1. ZnTi2O2(AsO4)2 [P21/c]: r2SCAN+rVV10 electron density-of-states effective mass 7.32 m_e, hole DOS mass 5.99 m_e, minimum energy separation to the next conduction band for states near the CBM 0.00 eV, smallest principal value of the conduction-band effective mass tensor 4.70 m_e, electron effective mass in the heaviest direction 10.81 m_e, abs(E_c↑ − E_c↓) 0.00 eV